Simulation summary

- anatase (TiO2), vacancy-magnesium pair (V_O–Mg_Ti), charge 0, atom: Ti with 5 O at 1.77 to 2.01 Å, 2.2 Å from the defect: r2SCAN ΔSCF (remark: such values missed their lab check, which had only other elements) Ti 2p XPS chemical shift relative to the defect-free host -0.40 eV, initial-state Ti 2p binding-energy shift with respect to the pristine crystal -0.58 eV, final-state relaxation contribution to the Ti 2p BE shift from the perfect-lattice value 0.18 eV
- the gas-phase reaction Ge(tBu)4 → GeH(tBu)3 + Me2C=CH2: r2SCAN-D4//PBE0-D3(BJ) (remark: not checked against measurements) reaction enthalpy ΔHr at T = 298 K 50.6 kJ mol⁻¹
- SiH3* on Co/Si-terminated CoSi(100) with Si* preadsorbed at 12.8 nm⁻², simulation cell of 1.17 nm² in the surface plane: rev-vdW-DF2 (remark: this method missed its lab check on clean surfaces) E_form using SiH4 gas and H2 gas as references -0.51 eV, ΔΔE_ads vs. clean surface (positive = weaker binding) 0.70 eV
- reaction TiCpCl3* → Ti(cyclo[CCHCHCHCH])Cl3* + H* on Si-terminated C54-TiSi2(111) precovered with 8.8 Cl per nm², simulation cell of 1.36 nm² in the surface plane: harmonic transition-state theory on RPBE//rev-vdW-DF2 (remark: the barrier may be too high, as the path starts above the reactants' lowest state; the surface itself rearranges; counts from the reactant's rearranged layer; the top may be too high, as its layer is in a higher form than the reactant's; the search may have missed a lower arrangement of the layer; may include a further rebuilding of the surface; may be too fast, as any rise to the separated fragments isn't counted) log10 of the probability of reaction per impinging gas molecule at 300 °C, provided the layer does not block it -38.1
- CuI(110) surface, reaction Cu* + I* → Cu vacancy + CuI(g) at a top Cu atom (originally bonded to 3 I), lateral cell area of 1.52 nm²: RPBE//r2SCAN+rVV10 (remark: not checked against measurements; includes a rearrangement of the surface; the vacancy's form may be peculiar to r2SCAN+rVV10) ΔE_des of the etch product 1.77 eV
- m-HfO2(-111)-supported Ir_6 cluster (bare support), unreacted adsorbed state: GGA-PBEsol (remark: the same calculation in r2SCAN+rVV10 missed its lab check; rests on an intact structure that is metastable against reacting with the surface) energy of the heaped or upright form less the flat-lying form 0.03 eV
- 4H-SiC [P63mc], Ti on Si's site, 4H polytype, charge -1, spin 1/2, on the quasi-cubic site of Si, about C1 symmetry, nucleus: Si with 4 C at 1.83 to 1.90 Å, 3.13 Å from the atom with the most spin: DD-PBE0 on HSE06 geometries (remark: not fully relaxed; sensitive to the k-mesh) ∫(ρ↑ − ρ↓) dV over the atom's Voronoi cell 0.009 electrons
- gas-phase reaction HfCl3(acac) → HfCl2(acac) + Cl, acac: acetylacetonato: a collision-limit estimate on ωB97M-V//PBE0-D3(BJ) (remark: not checked against measurements) upper limit of log10 k∞ (k∞ in s⁻¹) at 200 °C -31.3, upper limit of log10 k∞ (k∞ in s⁻¹) at 300 °C -23.0, upper limit of log10 k∞ (k∞ in s⁻¹) at 400 °C -17.1